DFT results

r2SCAN meta-GGA gives hexagonal LaHfAu2Ga2 in P-6m2 a N(EF) including spin-orbit coupling of 0.49 per eV per atom.